{"compound": "Mg4SnSSe4", "space_group": "R3m, #160", "method": "PET-MAD-S 1.6 (machine-learned potential)", "shear modulus (VRH average) [GPa]": 41.75, "Hill-averaged Young's modulus [GPa]": 102.8, "elastic stiffness coefficient c11 [GPa]": 116.2, "elastic stiffness coefficient c12 [GPa]": 36.16, "elastic stiffness coefficient c13 [GPa]": 37.15, "elastic stiffness coefficient c33 [GPa]": 121.5}
{"compound": "HfSiC2", "space_group": "Pmc21", "system": "-1.2% biaxial strain in the (001) plane", "method": "AM05", "cell volume per atom [Å^3/atom]": 12}
{"compound": "Ba2STe", "space_group": "R3m, #160", "method": "DFT-r2SCAN", "lowest Γ-point phonon frequency excluding acoustic modes (imaginary reported as negative) [1/cm]": 67.28, "average κL at 300 K [W m⁻¹ K⁻¹]": 2.528, "κph(300 K) perpendicular to the c axis [W m⁻¹ K⁻¹]": 2.515, "lattice contribution to the c-axis thermal conductivity at 300 K [W m⁻¹ K⁻¹]": 2.554, "average lattice thermal conductivity of the isotopically pure crystal at 300 K [W m⁻¹ K⁻¹]": 2.550}
{"compound": "HfZrTi2Ni4Ge4", "space_group": "Pm, #6", "method": "PET-OMat-S (machine-learned potential)", "polycrystalline shear wave velocity [km s⁻¹]": 3.211, "Debye temperature from elastic constants [K]": 421.6}
{"compound": "TaNi2Si2", "space_group": "I4/mmm, #139", "method": "SG4", "lowest Γ-point phonon frequency excluding acoustic modes (imaginary reported as negative) [1/cm]": 138.5}
{"compound": "Cu2MnSbS4", "space_group": "I-42m, #121", "method": "DFT-PBEsol", "formation energy [eV per atom]": -0.3}
{"compound": "Sr2NiP", "space_group": "Amm2, #38", "method": "HSE12s", "computed band gap Eg [eV]": 0.0}
{"compound": "MgIr2In", "space_group": "P4/mmm, #123", "method": "DFT (LDA)", "cell volume per atom [Å^3/atom]": 15}
{"compound": "Al8As5Sb3", "space_group": "R3m, #160", "method": "DFT-PBEsol", "polycrystalline shear wave velocity [km s⁻¹]": 2.954, "Debye temperature from elastic constants [K]": 334.2}
{"compound": "NaLiClI", "space_group": "Cc, #9", "method": "DFT-r2SCAN", "frequency of the highest optical mode at Γ in the computed cell [1/cm]": 365.9, "mixing energy relative to Li2ClI and Na2ClI in the I-42d structure [meV per atom]": -3.941}
{"compound": "rocksalt ZnO", "space_group": "Fm-3m, #225", "method": "rVV10", "frequency of the highest optical mode at Γ in the computed cell [1/cm]": 488.3}
{"compound": "YAgS2", "space_group": "P2/m", "method": "DFT (LDA)", "formation energy [eV per atom]": -1.5}